| formula | symmetry | theory | remark | mixing enthalpy with respect to P4/nmm SnO and P4/nmm CuO [meV/atom] |
|---|---|---|---|---|
| CuSn₃O₄ | No. 107 | r2SCAN+D3(BJ) | doubtful: the cell and its end members may not have kept one structure | 16.53 |